Calculations on rock salt YN (uniaxial [001] strain of +1.5%, laterally clamped) with TM yield a strain energy of 3.085 meV atom⁻¹ and an applied uniaxial stress (σ > 0 for tension) of 4.672 GPa.
With SevenNet-l3i5 (machine-learned potential), we obtain for calcium copper oxide (CaCuO₂) (Cmmm, no. 65) (+1.5% strain applied along the [001] axis) a strain energy of 1.422 meV atom⁻¹ and an applied uniaxial stress (σ > 0 for tension) of 2.488 GPa.
With r²SCAN+D3(BJ), we obtain for C₂H₆Cl₅TaTe (Cmc2₁, no. 36) (strained +5.4% in shear between [010] and [001]) a strain energy of 0.940 meV atom⁻¹ and a shear stress of 0.318 GPa.
Calculations on RuAl2 (I4/mmm) (+1% uniaxial strain along [001], other dimensions held) with DFT (r2SCAN) yield a strain energy of 1.172 meV atom⁻¹ and an applied uniaxial stress (σ > 0 for tension) of 2.871 GPa.
With PET-OMat-S (machine-learned potential), we obtain for Zn₂Cd₄S₃Te₃ (Cm, no. 8) ((001)-plane biaxial strain: +0.5%) a strain energy of 0.391 meV atom⁻¹ and an average in-plane stress (tensile positive) of 0.437 GPa.
With r²SCAN+D3(BJ), we obtain for ordered BiSbS₀.₅Te₂.₅ (P2/m, no. 10) ((001)-plane biaxial strain: +0.5%) a strain energy of 0.357 meV atom⁻¹ and an average in-plane stress (tensile positive) of 0.367 GPa.
With r²SCAN+D3(BJ)-ATM, we obtain for Si₂C₃ (Imma, no. 74) (ε_biax = +2.4% in the (010) plane, all other strains zero) a strain energy of 23.85 meV atom⁻¹ and an average in-plane stress (tensile positive) of 13.63 GPa.
With DFT (r2SCAN), we obtain for zinc sulfide (ZnS) (P6₃mc, no. 186) (+0.75% strain applied along the [1-100] axis) a strain energy of 0.359 meV atom⁻¹ and an applied uniaxial stress (σ > 0 for tension) of 0.848 GPa.
Calculations on Ag2Cd2InGa (Pm) (+2.4% biaxial strain in the (001) plane) with PET-OMAD-S (machine-learned potential) yield a strain energy of 4.785 meV atom⁻¹ and an average in-plane stress (tensile positive) of 1.578 GPa.
Calculations on zirconium tungsten nitride (Zr₂W₂N₃) (C2/m, no. 12) (-0.8% strain applied along the [100] axis) with PET-OMat-S (machine-learned potential) yield a strain energy of 0.704 meV atom⁻¹ and an applied uniaxial stress (σ > 0 for tension) of -2.271 GPa.
With GFN1-xTB (tight binding), we obtain for NbS3-I (P-1) (+1.5% shear strain between [100] and [010]) (remark: doubtful) a strain energy of 0.318 meV atom⁻¹ and a shear stress of 0.416 GPa.
Calculations on niobium gallium carbide (Nb₄GaC₃) (P6₃/mmc, no. 194) ((0001)-plane biaxial strain: -1.6%) with PET-MAD-S 1.6 (machine-learned potential) yield a strain energy of 7.103 meV atom⁻¹ and an average in-plane stress (tensile positive) of -5.646 GPa.